Simulation summary

FeCoGa2 in P4/mmm
functional: r2SCAN
shear modulus: 76.7 GPa
Young's modulus: 196 GPa
Poisson ratio: 0.28
density: 8.63 g/cm³
hydrostatic bulk modulus: 147 GPa
universal anisotropy index: 0.37

YRhAg in P6_3/mmc
functional: r2SCAN
colour CIELAB (L*): 80
colour CIELAB (a*): 0.00
colour CIELAB (b*): 0.00
colour CIELAB (C*): 0.00

Cs2KCa2Br7 in I4/mmm
functional: r²SCAN+rVV10
mean Bader basin volume (Cs): 41.0 Å³
mean Bader basin volume (K): 26.9 Å³
mean Bader basin volume (Ca): 13.0 Å³
mean Bader basin volume (Br): 43.6 Å³

Sc6Ru7Ga16 in Fm-3m
functional: r2SCAN
formation energy: -0.56 eV/atom

La4PtAg2In in R-3m
functional: r2SCAN
elastic constant (C11): 74.3 GPa
elastic constant (C12): 61.5 GPa
elastic constant (C13): 46.1 GPa
elastic constant (C33): 104 GPa
elastic constant (C44): 19.0 GPa
elastic constant (C14): 0.7 GPa

HfPd9In2 in P4/mmm
functional: r2SCAN
unscreened plasma energy of free electrons: 3.81 eV
least unscreened plasma energy over polarisations: 2.83 eV
sunlight absorbed by an opaque piece: 41 %
daylight through a 10 nm film: 13 %
width of hyperbolic range: 0.00 eV
mean interband ε2 from 800 to 2500 nm: 34

Cs3TlCe2S6 in C2/m
functional: r²SCAN+rVV10
mean electron effective mass: 42.00 m_e

Ce3CI5 in P-1
functional: r²SCAN+U
computed band gap: 0.34 eV

Cs2NpO2S2 in C2/m
functional: r²SCAN+rVV10
hole mass (at 7° from a): 20 m_e

Tl2CdBr3Cl in Immm
functional: r²SCAN+rVV10
energy above hull: 56 meV/atom
cohesive energy: 2.72 eV/atom
density: 5.84 g/cm³
formation energy with spin-orbit coupling: -0.984 eV/atom

RbCuScS3 in Cmcm
functional: r2SCAN
nearest neighbours (Cu–S): 2.26 Å
nearest neighbours (Sc–S): 2.59 Å
nearest neighbours (Rb–S): 3.38 Å

CaLaCo2 in Amm2
functional: r2SCAN
net magnetic moment: 0.00 μB/atom

La6SnS5 in C2/m
functional: r²SCAN+rVV10
interband ε2 (0.5 eV): 39
interband ε2 (0.75 eV): 12
interband ε2 (1 eV): 5.4
interband ε2 (1.25 eV): 3.5
interband ε2 (1.5 eV): 5.6
interband ε2 (2 eV): 6.4

Sr3Hg2Sb4 in C2/m
functional: r²SCAN+rVV10
resistivity times mean free path along worst axis: 397 ×10⁻¹⁶ Ω m²

SrAu2Ga3 in C2/m
functional: r2SCAN
formation energy: -0.49 eV/atom

CrPt5Sb in P4/mmm
functional: r²SCAN with spin–orbit coupling
magnetic anisotropy constant: 12.0 MJ/m³
magnetic anisotropy energy: 8.8 meV per magnetic atom
magnetic anisotropy field: 90 T
magnetic hardness parameter: 11.59
bound on the energy product: 22 kJ/m³
spin magnetisation: 0.33 T

YMgTl in P-62m
functional: r2SCAN
elastic constant (C11): 110 GPa
elastic constant (C12): 26.9 GPa
elastic constant (C13): 38.8 GPa
elastic constant (C33): 110 GPa
elastic constant (C44): 56.8 GPa

ZrTi4N in C2/c
functional: r2SCAN
mean Bader charge (Zr): -0.36 e
mean Bader charge (Ti): 0.59 e
mean Bader charge (N): -2.02 e

LaCoIrGe2 in I-4m2, 193Ir nuclear gamma resonance (NGR) spectrum
functional: r2SCAN
isomer shift against Ir metal (Ir): 0.00 mm/s

Rh2ZrSn in I4/mmm
functional: r2SCAN
formation energy: -0.84 eV/atom

ZnAu2F12 in C2/c
functional: HSE06
computed band gap: 4.01 eV

Sc2Cu3Zn in P6_3/mmc
functional: r2SCAN
elastic constant (C11): 181 GPa
elastic constant (C12): 72.4 GPa
elastic constant (C13): 72.1 GPa
elastic constant (C33): 198 GPa
elastic constant (C44): 38.7 GPa

Au4In2BiSb in I4/mmm
functional: r2SCAN
volume: 23.7 Å³/atom

HfZr14Nb in Amm2
functional: r2SCAN
quadrupole coupling size (Nb): 31.2 MHz
highest NQR line (Nb): 5.20 MHz

BaAg2Bi2 in P21/m
functional: r²SCAN+rVV10
colour CIELAB (L*): 72
colour CIELAB (a*): 0.00
colour CIELAB (b*): -4
colour CIELAB (C*): 4

Mg2Au4Ga in C2/m
functional: r2SCAN
quadrupole coupling size (Ga): 16.9 MHz
highest NQR line (Ga): 8.52 MHz

Ag2Zn3 in R-3m
functional: r2SCAN
resistivity times mean free path along worst axis: 9.82 ×10⁻¹⁶ Ω m²

V4Cr5Al in P4/mmm
functional: r2SCAN
reflectance (450 nm): 56 %
reflectance (550 nm): 53 %
reflectance (633 nm): 49 %
reflectance (650 nm): 48 %

NiCu6Au in P4/mmm
functional: r2SCAN
reflectance (450 nm): 59 %
reflectance (550 nm): 67 %
reflectance (633 nm): 69 %
reflectance (650 nm): 70 %

Sr4CoSbO8 in Cmmm
functional: r²SCAN+U
mean spins with what they induce (Co): 4 μB

FrPbSn in P4/nmm
functional: r2SCAN
states at Fermi level with spin-orbit coupling: 0.29 per eV per atom

Al(HPO4)(H2PO4)·H2O in P2_1/c
functional: r²SCAN+rVV10
electrons per atom (filled shells, Al 3p): 0.8
band centre from the valence band top (filled shells, Al 3p): -5.24 eV
electrons per atom (filled shells, H 1s): 0.4
band centre from the valence band top (filled shells, H 1s): -7.14 eV
electrons per atom (filled shells, P 3p): 1.1
band centre from the valence band top (filled shells, P 3p): -5.34 eV